1. bare Cu(111), ordered monolayer of the carboxylic acid C11H5F17O2 (R-COOH → RCOO* + ½ H2, R = 1H,1H,2H,2H-perfluorodecyl): r2SCAN+rVV10 on rev-vdW-DF2 geometries (remark: not checked against measurements; a small difference, which magnifies errors) ΔE per added molecule (2.60 → 3.04 molecules/nm², ΔE < 0 favorable) -2.6 eV, ΔE per added molecule (3.04 → 3.64 molecules/nm², ΔE < 0 favorable) -2.2 eV
2. amorphous In-Ga-Zn oxide (In:Ga:Zn = 5:1:6), O atom (bonded to 3 In and 1 Ga at 1.86 to 2.35 Å), defect-free, quenched sample 2: LAK on r2SCAN geometries (remark: such values missed their lab check; a learned potential made the glass) NQCC C_Q for ¹⁷O 2.94 MHz
3. AuAl2 (space group Fm-3m), Al vacancy: PBEsol + transition-state theory with r2SCAN vibrations (remark: the same calculation in r2SCAN missed its lab check on diffusion in compounds) log10 of the defect diffusion coefficient in cm²/s at 300 °C -9.8
4. a regular O atom near the interface of amorphous SiO2 on amorphous InGaZnO4 (model 2), 6.6 Å into the amorphous InGaZnO4 from interface 1, total charge +1, reaction: O-H → H on another O, sought towards the channel's middle: HISS + transition-state theory with a kT/h prefactor (remark: one path at one site in one model; not checked against measurements) log10 of the zero-point-energy-corrected forward reaction frequency in Hz (s⁻¹) at 125 °C 10.8, log10 of the zero-point-energy-corrected forward reaction frequency in Hz (s⁻¹) at 400 °C 11.9, log10 kr (s⁻¹, ZPE-corrected, T = 125 °C) -14.7, log10 kr (s⁻¹, ZPE-corrected, T = 400 °C) -3.2
5. monoclinic (P21/c) Hf0.5Zr0.5O2 with Y on 6.25% of the cation sites and compensating vacancies on 1.56% of the O sites, stress-free, one quasi-random Hf15Zr15Y2O63 cell: DFT (LDA) ⟨ε^S⟩, static relative permittivity 18.0, lowest eigenvalue of the clamped static dielectric tensor 15.2, ε2^S (static, ε1^S ≤ ε2^S ≤ ε3^S, principal values) 18.6, maximum principal value of the clamped static dielectric tensor (constant strain) 20.3
6. the gas-phase abstraction WOF4 + H → WOF3 + HF: r2SCAN-D4//ωB97X-D3(BJ) (remark: the same calculation in ωB97M-V missed its lab check on transition metals' reaction enthalpies; strong spin-orbit coupling is left out) ΔH_rxn at 298 K 0.7 kJ/mol
7. insertion reaction WO2Cl2 + SiF2 → WO2(SiClF2)Cl in the gas phase: r2SCAN-D4 on a saddle from the learned potential OrbMol-v2 (remark: not checked against measurements; DFT didn't confirm this saddle) singlet transition-state energy without ZPE relative to the free reactants -19.0 kJ/mol
8. a-InGaZnO (In:Ga:Zn = 4:2:3), Ga atom (bonded to 5 O; 3.56 Å from the defect) at interstitial H (charge -1; as H on metal; nearest metals Zn at 1.6 Å, Zn at 2.0 Å, Ga at 2.5 Å, In at 3.2 Å and In at 3.2 Å): HSE06 on r2SCAN geometries (remark: such values missed their lab check; a learned potential made the glass; usually not the lowest form at this charge; the sign means little, as η is near 1) C_Q(⁷¹Ga) -6.2 MHz
9. atomic F adsorbed on Ru(0001), with a quarter layer of O in hcp hollows (2×2), coverage 0.99 per nm²: vdW-DF2 (remark: not checked against measurements) ΔE_ads (negative means binding) -3.96 eV, binding energy relative to ½ F2 (negative = more stable than ½ F2) -3.05 eV
10. gaseous Hf(NMe2)2(OH)⁻, singlet, anion of: bis(dimethylamido)(hydroxo)hafnium: ωB97X-D3(BJ) zero-point energy correction 4.719 eV
11. Na and Y co-doped wurtzite ZnO (8.33% and 8.33% of cation sites, respectively), cell and ions relaxed to zero stress, single Zn40Na4Y4O48 SQS cell: r2SCAN+rVV10 (Z*11 + Z*22)/2 of O, mean, with axis 3 along c -2.09 e, mean Born dynamical charge of O along [0001] or [001] (c axis) -2.13 e
12. tetragonal SrTiO3(001) (clean, SrO-terminated), etch step Cl2(g) → Cl (on 1 O and 2 Sr) + Cl (on 2 Sr) (Cl2 breaking its Cl-Cl bond), A = 1.21 nm² per surface cell: HSE06-D3(BJ)//r2SCAN+rVV10 (remark: not checked against measurements) energy of the product relative to the separated reactants -2.29 eV
13. pristine rhodium (111) substrate, Cl atom (in Cl3Hf; bonded to Hf, and to Rh of the surface; one of 2 alike) of the adsorbed product of the step HfCl4 → HfCl3* + Cl*, adsorbed at a surface density of 1.01 × 10¹⁴ per cm²: r2SCAN ΔSCF on r2SCAN+rVV10 geometries (remark: not checked against measurements; the product may have lower forms) Cl 2p3/2 binding energy plus the adsorbate-free surface's work function minus the 2p3/2 binding energy of Cl bonded to Hf in gaseous HfCl4 -2.23 eV, initial-state contribution to the chlorine 2p3/2 chemical shift from chlorine bonded to hafnium in HfCl4 vapour, corrected by adding the adsorbate-free substrate's work function 0.50 eV, Cl 2p3/2 core-level shift minus its initial-state part, both relative to Cl bonded to Hf in gas-phase HfCl4 and with the adsorbate-free surface work function added -2.73 eV
14. AlH2F_ads → AlH2_ads + F_ads on aluminum-terminated RuAl(100): harmonic transition-state theory on rev-vdW-DF2 (remark: this method missed its lab check on barriers) lg(k_fwd/s⁻¹) at 200 °C 5.0, lg(k_fwd/s⁻¹) at 300 °C 6.4, lg(k_fwd/s⁻¹) at 400 °C 7.3, log10 of the reverse rate constant in s⁻¹ at 300 °C, per site at unit coverages 8.3, log10 of the probability of reaction per surface impingement from the gas at 300 °C 0.0
15. reaction Mo(N(CH3)2)* → Mo* + N(CH3)2* on Si-terminated hexagonal MoSi2(10-11): harmonic transition-state theory on RPBE//rev-vdW-DF2 (remark: the saddle has no imaginary mode on a rigid slab) lg(k_fwd/s⁻¹) at 200 °C 0.9, lg(k_fwd/s⁻¹) at 300 °C 2.8, lg(k_fwd/s⁻¹) at 400 °C 4.2, log10 of the reverse rate constant in s⁻¹ at 300 °C, per site at unit coverages 10.6
16. MoCp(CO)(NO) adsorbed on Mo(110): rev-vdW-DF2 (remark: this method missed its lab check) formation energy E_f with respect to solid molybdenum and gaseous CH4, H2O, NH3 and H2 4.82 eV
17. clean NiAl(110) surface, C atom (bonded to N and 2 C; 3.2 Å above the adsorbate-free surface's top heavy atom) of intact adsorbed benzotriazole, adsorbed at a surface density of 1.08 × 10¹⁴ per cm²: r2SCAN on r2SCAN+rVV10 geometries Bader charge on C in the ground state 0.45 e, C Bader charge (core-hole state, incl. hole charge) -0.82 e, extra electrons in the adsorbate's Bader volumes with the core hole relative to the ground state (overestimate of charge transfer) 0.86
18. As atom occupying the B lattice site of a freestanding h-BN single layer: dielectric-dependent range-separated hybrid r2SCAN (remark: the conduction band edge is a weakly bound state; such values missed their lab check) donor ionization energy (+/0) 6.97 eV
19. the gas-phase dissociative electron attachment e⁻ + Ge(hmds) → Ge + hmds⁻, hmds: bis(trimethylsilyl)amido: r2SCAN-D4//ωB97X-D3(BJ) (remark: not checked against measurements; an atom's spin-orbit lowering may be too small) reaction threshold energy from thermochemistry at 0 K 1.22 eV
20. dissociative attachment process e + GeCl2I → Cl + GeClI⁻ in the gas phase: PBE0-D3(BJ)//ωB97X-D3(BJ) (remark: not checked against measurements) reaction threshold energy from thermochemistry at 0 K 0.47 eV
21. SiO2 on Si(001) under 1.5% biaxial tension, O atom (bonded to 2 Si at 1.56 to 1.75 Å with an angle of 161°; 2.3 Å from the defect's centre; 4.9 Å into the amorphous SiO2 from the interface) at interstitial H (charge -1; 5.3 Å into the amorphous SiO2 from the interface) in a stack: HSE06 ΔSCF (remark: atoms' shifts narrowly missed their lab check; one small model of the interface) ΔBE(O 1s) vs. the interior mean of defect-free amorphous SiO2 -2.67 eV
22. a shorted capacitor of polar (Pca21) ZrO2 (001) between VO2-ended SrVO3(001) electrodes, 8 cation planes thick, cubic perovskite SrVO3 strained to fit the film, abrupt single-domain model, polarization counted from cubic fluorite: PBEsol on r2SCAN+rVV10 geometries (remark: the same calculation in r2SCAN+rVV10 missed its lab check; the electrode is strained by up to 6.3%; an electrode reconstructed; sensitive to spin; includes any change in the interface's bonding) Φn(P away from electrode) − Φn(P toward electrode) -1.07 eV
23. a-InGaZnO (In:Ga:Zn = 3:1:2), Zn atom (neighbours O at 1.94, 2.10, 2.10, 2.11 and 2.19 Å; H at 1.89 Å; nearest metal Zn at 2.84 Å; 1.89 Å from the defect) at interstitial H (charge 0; as H on metal; nearest metals Zn at 1.7 Å, Zn at 1.9 Å, Zn at 2.7 Å, In at 3.0 Å and Zn at 3.1 Å): DFT-r2SCAN (remark: a learned potential made the glass; the structure isn't a minimum in HSE06; the isotropic part lacks core polarization; this form is never the stable one in HSE06) ⁶⁷Zn isotropic hyperfine parameter A_iso -17.9 MHz, smallest-magnitude principal value of the ⁶⁷Zn hyperfine tensor -8.3 MHz, principal ⁶⁷Zn hyperfine coupling constant of intermediate magnitude -21.7 MHz, largest-magnitude principal component of the zinc-67 hyperfine interaction -23.8 MHz
24. (0001)-oriented wurtzite AlN between shorted (110)-oriented palladium electrodes, film thickness 8 cation planes, face-centered cubic palladium strained in-plane to match the film, atomically sharp interfaces, single-domain state: r2SCAN+rVV10 (remark: this method missed its lab check; includes any change in the interface's bonding) Φn(P away from electrode) − Φn(P toward electrode) 0.86 eV, ferroelectric modulation of the electron barrier height after scaling to a thick film (polarisation away from minus towards the electrode) 0.89 eV, screening length λ_eff 0.029 Å